An O atom (bonded to C, and to Zn of the surface; accepting an H bond from O) of intact adsorbed acetylacetone (enol) on bare zinc-blende ZnS(110) (coverage 0.82 per nm²) was studied in r2SCAN+rVV10, where its bond length O-C equals 1.27 Å, its bond length O-Zn (to the surface) equals 2.13 Å, its hydrogen-bond length from H to its acceptor (accepted from O) equals 1.59 Å and its height above the adsorbate-free surface's top heavy atom equals 1.3 Å.